Formula  System  Method  Remark  Net Mo growth per cycle (100 °C) [atoms/nm²]
thermal ALD of Mo on Mo(111) from MoOCl4, then N2H4  doses: 10 Pa for 2 s then 100 Pa for 10 s, with 5 s purges  a mean-field microkinetic model on RPBE//rev-vdW-DF2 (worse than guessing on published processes)  this model missed its lab check; saturation is unsure, as dense layers rebuild the surface; no growth of Mo; that may be false, as this functional puts deposition too far uphill  0.00